We ran PET-MAD-S 1.6 (machine-learned potential) on Hg6S2Te3Se (P1) and found that its formation energy is -0.21 eV per atom. We ran MS-PBEl on CdPtSn (F-43m) and found that its formation energy is -0.43 eV per atom. When ZrNbO4F (P2221) is calculated with DFT (r2SCAN), the formation energy is -3.34 eV per atom. When Co5NiAl2 (I4/mmm) is calculated with DFT (PBEsol), the formation energy is -0.22 eV per atom. We ran DFT (PBEsol) on CdLaYAl (F-43m) and found that its formation energy is -0.35 eV per atom. When Ba2TaMnO6 (Fm-3m) is calculated with DFT (PBEsol) (remark: not the ground state), the formation energy is -2.77 eV per atom. When EuCu2Sn2 (C2/m) is calculated with MACE-MPA-0 (machine-learned potential), the formation energy is -0.37 eV per atom. When VZn2Al (P4/mmm) is calculated with hybrid DFT (HSE06), the formation energy is -0.18 eV per atom. We ran r²SCAN+rVV10 on Ca2Mg2AsSe2Cl (Imm2) and found that its formation energy is -1.71 eV per atom. When ZrGa2In (P4/mmm) is calculated with hybrid DFT (HSE06), the formation energy is -0.39 eV per atom. We ran optB88-vdW on La2CuSi (Pmmm) and found that its formation energy is -0.31 eV per atom. When InGa2AlSb4 (Amm2) is calculated with hybrid DFT (HSE06), the formation energy is -0.24 eV per atom. When SnPb2SiO8 (P2/m) is calculated with DFT (r2SCAN), the formation energy is -1.53 eV per atom. We ran GAM on RbAg2Cl3 (Immm) and found that its formation energy is -1.08 eV per atom. We ran WC on Ti5Al (Cmmm) (remark: doubtful: it includes the strain energy of another functional's geometry) and found that its formation energy is -0.16 eV per atom. We ran hybrid DFT (HSE06) on NaAlS2 (P-3m1) (remark: doubtful: it includes the strain energy of another functional's geometry) and found that its formation energy is -1.29 eV per atom. We ran hybrid DFT (HSE06) on MoAl (Cmmm) (remark: doubtful: it includes the strain energy of another functional's geometry) and found that its formation energy is -0.15 eV per atom. When In3AsS2Se4 (Cm) is calculated with MACE-MPA-0+D3(BJ) (machine-learned potential), the formation energy is -0.48 eV per atom. We ran DFT (r2SCAN) on Cu5InAl4 (P4/mmm) and found that its formation energy is -0.11 eV per atom. When In2C3N6 (C2/m) is calculated with DFT (r2SCAN), the formation energy is 0.05 eV per atom. We ran DFT (r2SCAN) on K2BiO3F (I4mm) and found that its formation energy is -1.67 eV per atom. We ran DFT (r2SCAN) on Ta2GeB (P6_3/mmc) and found that its formation energy is -0.54 eV per atom. When pseudocubic Si3P4 (P-43m) is calculated with MACE-MPA-0+D3(BJ) (machine-learned potential), the formation energy is -0.14 eV per atom. When ScGe2SbS5 (Cm) is calculated with r²SCAN+rVV10, the formation energy is -0.81 eV per atom.